Computed values

Q: What does PW91 give for Bi5Sb3 (R3m) (+1.6% uniaxial strain along [11-20])?
A: The calculated band gap is 0.00 eV.

Q: What does DFT (LDA) give for RbBiF4 (R-3m)?
A: The bulk modulus is 62 GPa.

Q: What does DFT-r2SCAN give for Nb4TaZrN6 (No. 12) (at 5 GPa)?
A: The longest distance from Nb to its first shell of neighbours is 2.363 Å and the change in volume is -1.587 %.

Q: What does DFT-PBEsol give for ZnAu3 (No. 221)?
A: The bulk modulus is 159 GPa.